When monoclinic Mg2Sn2As3P (C2) is calculated with r²SCAN, the theoretical E_g is 1.16 eV.
We ran r²SCAN on TiV2N (P4/nmm) and found that its formation energy from the elements is -1.01 eV/atom.
When tetragonal PbGe3 (P-4m2) is calculated with r²SCAN, the volume per atom is 27.1 Å³ per atom.
We ran r²SCAN on orthorhombic ThFe2Al10 (Cmcm) and found that its shear modulus is 84 GPa and its Young's modulus (Y) is 197 GPa.